First-principles data

Formula & System & Theory & Remark & Result \\
\hline
monoclinic hafnium oxide & $\mathrm{Mo_{i}}$, in its lowest form at each charge & r2SCAN & the spin is unsure; not checked against measurements & charge-state transition level (+1/0) referenced to the VBM 3.59 eV; pressure dependence of the (+1/0) level above E$_{V}$, d(E$_{T}$ − E$_{V}$)/dP 0 meV/GPa; d(E$_{C}$ − E$_{T}$)/dp, +1/0 level 5 meV/GPa \\
Si(OEt)4 adsorbed on Si(100)-(2×1), with one F on each dimer atom & coverage 0.85 per nm², intact & r²SCAN+rVV10 & not checked against measurements; at best metastable, as a reacted form is lower in r2SCAN+rVV10 & E$_{ad}$ (negative values indicate attraction to the surface) -0.59 eV \\
N_i at the (111) twin boundary in MnP-type NiSi & one solute atom per 1.14 nm² & r2SCAN & not checked against measurements; the cut leaves faces that lie above the crystal's plain ones & change in ideal work of separation per segregant atom, Rice-Wang thermodynamic model, segregant at its most favourable site on either fracture surface (negative if embrittling) -1.52 eV; ΔW$_{sep}$ per unit area with the solute on its preferred fracture surface, at the most stable site -0.21 J/m2; E$_{seg}$^FS (interstitial in bulk NiSi → lowest-energy site on either fracture surface, negative = bound) -2.63 eV \\
gas-phase reaction Mg(acac)2 → Mg(acac) + acac & acac: acetylacetonato & a collision-limit estimate on r²SCAN-D4//PBE0-D3(BJ) & not checked against measurements & log10(k∞,max/s⁻¹) at 200 °C -35.6; log10(k∞,max/s⁻¹) at 300 °C -25.7; log10(k∞,max/s⁻¹) at 400 °C -18.7 \\
product-side complex on the gas-phase ligand-exchange pathway from WCl$_{6}$ + AlH(CH$_{3}$)$_{2}$ to WHCl$_{5}$ + Al(CH$_{3}$)$_{2}$Cl & singlet & ωB97X-D3(BJ) & - & scissile W–Cl bond distance 3.78 angstrom; Mayer bond order of the reaction's scissile W–Cl bond 0.04; scissile Al–H bond distance 2.79 angstrom; Mayer bond order of the reaction's scissile Al–H bond 0.00; r(W–H) for the bond made in the reaction 1.66 angstrom; MBO(W–H) for the bond formed during the reaction 0.79 \\
(Mg, Hf)-codoped w-Al$_{0.75}$Sc$_{0.25}$N with Mg on 8.33% and Hf on 8.33% of cation sites & stress-free, one quasi-random Al28Sc12Hf4Mg4N48 cell & r²SCAN+rVV10 & - & density (ρ) 4.091 g/cc; effective polar phonon frequency perpendicular to c 602 cm-1; effective polar phonon frequency (∥ c) 471 cm-1 \\
aluminum–yttrium co-doped tetragonal ZrO$_{2}$ (P42/nmc), on 6.25% and 6.25% of cation sites respectively, with 3.12% of O sites vacant as compensation & stress-free, one quasi-random Zr28Al2Y2O62 cell & r2SCAN & the same calculation in r2SCAN+rVV10 missed its lab check; a more distorted form of the stress-free polar phase is lower & total energy relative to the ferroelectric orthorhombic phase (Pca21) -49.6 meV per formula unit \\
amorphous InGaZnO4 & O atom (of a hydroxyl; neighbours Ga at 2.02 Å (which has 6 O), In at 2.23 Å (5 O), In at 2.48 Å (5 O); H at 0.981 Å; 0.98 Å from the defect) at interstitial H (charge +1; as a hydroxyl; nearest metals In at 2.3 Å, Ga at 2.4 Å, In at 2.5 Å, Ga at 2.6 Å and Ga at 2.9 Å), 1 eV broadening, energy scale calibrated to ZnO's measured peak & r²SCAN with a full core hole & not checked against measurements; a learned potential made the glass & maximum cross-section σ$_{max}$ of the 1st of 3 O K-edge absorption peaks 0.60 Mb; O K-edge XANES peak height (absolute cross section, 2nd of 3 peaks) 1.81 Mb; O K-edge XANES intensity at the top of peak 3 of 3 (as a cross section) 1.18 Mb \\